First-principles data

Q: What does a search for surface states (r2SCAN) give for AgCuHgSiS4 (I-4, no. 82)?
A: The calculated intrusion of empty surface bands into the bulk gap is 0.00 eV, the calculated extension of filled surface states into the gap from the valence band edge is 0.00 eV and the calculated part of the energy gap Eg taken up by surface states is 0.00 eV.

Q: What does r2SCAN+U give for Sr4Cu2O7 (C2/m)?
A: The volume is 13.9 Å³ per atom.

Task: estimate the PBEsol result for Cu3VSe4 (P-43m) (elements: metals).
Answer: E_form of the lowest-energy stoichiometric antisite pair 2.61 eV

Q: What does r2SCAN give for Al at an interstitial site in HfZr2N (hafnium zirconium nitride) (Cmc2_1, no. 36)?
A: The E_bind (single Al interstitial) is -1.97 eV, the voltage for inserting one aluminum atom is -0.66 V, the relaxation volume Ω_rel of an interstitial aluminum atom is 21.1 Å^3 and the change in total magnetization of the cell upon insertion of one Al atom is 0.00 μB.